1. orthorhombic MgGaNO (Pca2₁): PBEsol ΔHf -1.55 eV per atom
2. Al4BAs3P2 (R3m): r2SCAN ΔHf -0.45 eV per atom
3. cubic Zr₆GaSb (Pm3̄): HSE06 (remark: doubtful: it includes the strain energy of another functional's geometry) ΔHf -0.38 eV per atom
4. tetragonal RbAgCl₂ (P4/nmm): LDA ΔHf -1.32 eV per atom
5. cubic TaInF₆ (Fm3̄m): MS-PBEl ΔHf -2.77 eV per atom
6. tetragonal CaMg₂NP (P4/mmm): SCAN+rVV10 ΔHf -1.01 eV per atom
7. tetragonal Cs₂AgTlCl₂F₄ (I4/mmm): LDA (remark: doubtful: it includes the strain energy of another functional's geometry) ΔHf -1.91 eV per atom
8. orthorhombic Sc₂MoN₄ (Fddd): PBEsol ΔHf -1.17 eV per atom